Calculated properties

crystal  symmetry  case  method  remark  result
triclinic C₄Br₄S₃  P-1  under biaxial strain of +1.5% in the (010) plane, other dimensions fixed  LDA  doubtful  reciprocal of the direction-averaged inverse hole effective mass 3.468 m_0
rhombohedral CB₄Cl₆O  R3m  at 1 GPa  MS-B86bl  doubtful  reciprocal of the direction-averaged inverse hole effective mass 9.146 m_0
alpha-SnWO₄  -  -  r2SCAN  -  reciprocal of the direction-averaged inverse hole effective mass 1.825 m_0
monoclinic RuAsSe  P2₁  -  PBEsol  -  reciprocal of the direction-averaged inverse hole effective mass 0.782 m_0; Hill shear modulus 97.38 GPa; Hill-averaged Young's modulus 241.4 GPa; Poisson's ratio νH in the Hill approximation 0.239; vL (polycrystal) 5.914 km/s